Computed values

formula; functional; remark; 0 K thermochemical limit for the reaction [eV]
reaction Bi(OH)3(g) + e⁻ → Bi(OH)2(g) + OH⁺(g) + 2e⁻; r²SCAN-D4//ωB97X-D3(BJ); not checked against measurements; 16.32
the gas-phase dissociative electron attachment e⁻ + Hf(OH)3 → Hf(OH)2 + OH⁻; r²SCAN-D4//ωB97X-D3(BJ); not checked against measurements; 4.25
gas-phase dissociative ionization e⁻ + BBr3(PMe3) → BBr2(PMe3)⁺ + Br + 2 e⁻; ωB97M-V//ωB97X-D3(BJ); not checked against measurements; 9.33
loss of H⁻ from BH2F on gas-phase electron attachment to leave neutral BHF; ωB97M-V//ωB97X-D3(BJ); not checked against measurements; 3.72